{"compound": "monoclinic AlNbO4", "space_group": "C2/m", "system": "holes", "method": "r2SCAN + SOC", "maximum S²σ/τ at 300 K [×10¹⁰ W/(m K² s)]": 15, "maximum S²σ/τ at 600 K [×10¹⁰ W/(m K² s)]": 25, "maximum S²σ/τ at 900 K [×10¹⁰ W/(m K² s)]": 29}
{"compound": "ZnTeF6", "space_group": "R-3", "method": "r2SCAN", "static εr": 12.0}
{"compound": "Cs3BS3", "space_group": "P2_1/c", "method": "r2SCAN+rVV10 and r2SCAN", "electron Fröhlich parameter αe": 5.50, "electron polaron stabilization energy [meV]": 122, "average energy of the polar longitudinal-optic modes [meV]": 20}
{"compound": "NaCaAlF6", "space_group": "P321", "method": "r2SCAN", "strongest infrared line wavenumber [1/cm]": 571, "integrated IR intensity (strongest peak) [km/mol]": 784, "infrared intensity sum [km/mol]": 2415, "highest polar LO phonon frequency [1/cm]": 675}
{"compound": "Li2BaSiS4", "space_group": "I-42m", "method": "r2SCAN", "remark": "without LO-TO splitting", "highest phonon wavenumber at q = 0 (without LO–TO splitting) [1/cm]": 510}
{"compound": "SrAg6F8", "space_group": "R-3", "method": "r2SCAN + SOC", "remark": "The undoped crystal's own electrons and holes change the coefficient by 10 μV/K or more up to 10¹⁸ per cm³ at 600 K and up to 10¹⁹ at 900 K, and the second set's often at heavier doping and lower temperature too. Those values, of which some even have their sign reversed, hang on the gap, and on giving electrons and holes the same relaxation time. r2SCAN usually makes a gap too narrow. HSE06 gives these bands a gap of 2.39 eV; The holes are so heavy that they may hop rather than move in bands, which the calculation assumes", "a-axis Seebeck coefficient αa (undoped, T = 900 K) [μV/K]": -615, "intrinsic c-axis thermopower at 900 K [μV/K]": -626}
{"compound": "Eu(SO4)(OH)", "space_group": "P2_1/c", "method": "r2SCAN and HSE06", "highest polar LO phonon frequency [1/cm]": 3679}
{"compound": "gamma-SeO2", "space_group": "Pmc2_1", "method": "r2SCAN and r2SCAN+rVV10", "largest component of the Pockels tensor [pm/V]": 11.4, "largest EO figure of merit n³r [pm/V]": 88.4, "maximum electro-optic figure of merit n³r/ε (ε along the field) [pm/V]": 9.62}